Task: estimate the LDA result for the (11-20) surface plane of InAlN2 (space group P3m1) (6.7 Å slab) (remark: doubtful: it includes the strain energy of another functional's geometry).
Answer: specific surface energy 1.7 J m⁻²

Task: estimate the MS2 result for the (111) surface plane of Au3Cd (space group Pm-3m) (9.7 Å slab) (remark: doubtful).
Answer: density of states within about 0.2 eV of the Fermi energy 0.296 states/eV per atom

Q: What does PET-OMat-S (machine-learned potential) give for sulvanite-type copper tantalum selenide (space group P-43m)?
A: The V/N is 23 Å3/atom.

Q: What does vdW-DF-cx give for the (001) surface plane of Al4GeO8 (space group C2/m) (22.7 Å slab)?
A: The calculated minimum vertical band gap is 1.984 eV.

Q: What does PBE+D4 give for the (11-20) surface of BaCd2Sb2 (space group P-3m1) (9.7 Å film)?
A: The electron affinity (EA) is 3.1 eV.

Task: estimate the PBE result for MgCdSn2O6 (space group R3).
Answer: calculated largest energy gap near the Fermi level 1.637 eV and calculated HOMO-LUMO gap 1.637 eV

Q: What does TPSS give for a neutral Si vacancy (site 5 of 7) in SnSi7C8 (space group Cm) (32-atom cell, from the pure elements) (remark: doubtful: it includes the strain energy of another functional's geometry)?
A: The formation energy E_f is 7.0 eV.

Task: estimate the SevenNet-l3i5 (machine-learned potential) result for GeSi3C (space group Cm) (remark: doubtful: it relaxed to a cell whose proportions differ from the given one's by over 8%; without LO-TO splitting).
Answer: top zone-centre optical mode 696 cm-1